Calculated properties

[ωB97X-D3(BJ)] gaseous Hf(OMe)4(OH2), name: aquatetramethoxohafnium: min. Hf-O distance (centre to ligand) = 1.931 angstrom, center-to-ligand d_max(Hf–O) = 2.406 angstrom, smallest O–Hf–O bond angle = 73 deg, max. bond angle O-Hf-O = 169 deg